{"compound": "hexagonal Pd₅Pt", "space_group": "#189", "method": "DFT-r2SCAN", "remark": "without LO-TO splitting", "highest-frequency Γ mode without LO–TO splitting [cm-1]": 210}
{"compound": "trigonal RbAgSiBr₆", "space_group": "#149", "method": "DFT (LDA)", "remark": "without LO-TO splitting", "highest-frequency Γ mode without LO–TO splitting [cm-1]": 348}
{"compound": "Au2Cu3NiBi2", "space_group": "Amm2", "method": "MACE-MPA-0 (machine-learned potential)", "remark": "without LO-TO splitting", "highest-frequency Γ mode without LO–TO splitting [cm-1]": 179}
{"compound": "Pd3Al", "space_group": "I4/mmm", "method": "DFT-PBEsol", "remark": "without LO-TO splitting", "highest-frequency Γ mode without LO–TO splitting [cm-1]": 244}
{"compound": "rhombohedral InScO₃", "space_group": "#160", "method": "SevenNet-l3i5+D3(BJ) (machine-learned potential)", "remark": "without LO-TO splitting", "highest-frequency Γ mode without LO–TO splitting [cm-1]": 574}
{"compound": "monoclinic CuAgSi₄Sb₆", "space_group": "#8", "method": "SevenNet-0 (machine-learned potential)", "remark": "without LO-TO splitting", "highest-frequency Γ mode without LO–TO splitting [cm-1]": 318}
{"compound": "cubic NaBaCoH₆", "space_group": "#216", "method": "DFT-PBEsol", "remark": "without LO-TO splitting", "highest-frequency Γ mode without LO–TO splitting [cm-1]": 1833}
{"compound": "TlCuBrI", "space_group": "P3m1", "method": "DFT-r2SCAN", "remark": "without LO-TO splitting", "highest-frequency Γ mode without LO–TO splitting [cm-1]": 142}